Calculated properties

compound, space group, system, method, remark, "log₁₀ c_eq (dissolved F atoms per host atom, T = 100 °C)", "log₁₀ c_eq (dissolved F atoms per host atom, T = 400 °C)", "log₁₀ c_eq (dissolved F atoms per host atom, T = 800 °C)"
Ti2CN, I4_1/amd, "fluorine at an interstitial site, F_N plus the kicked-out N atom, p_F2 = 1 bar, competing compounds not considered", r2SCAN+rVV10 on rescaled r2SCAN geometries, "not checked against measurements; the lowest interstitial has a host atom off its site, which may take a high barrier to reach; in the undisturbed crystal it would dissolve less, bind to vacancies much more strongly and perhaps move faster", -18.8, -12.2, -9.0
Nb4N3, I4/mmm, "fluorine at an interstitial site, F_N plus the kicked-out N atom, p_F2 = 1 bar, competing compounds not considered", RPBE on rescaled r2SCAN geometries, "not checked against measurements; the lowest interstitial has a host atom off its site, which may take a high barrier to reach; beyond the dilute limit, so only a formal value", 4.8, 0.9, -0.8
Ti2AlN, P6_3/mmc, "fluorine at an interstitial site, p(HF) = p(H2) = 1 bar, assuming no compound formation", r2SCAN+rVV10 on rescaled r2SCAN geometries, not checked against measurements, -4.8, -4.9, -4.8
Re, P63/mmc, "interstitial F, under 1 bar each of HF and H2, if no compound forms", r2SCAN+rVV10 on rescaled r2SCAN geometries, not checked against measurements, -65.9, -38.7, -26.0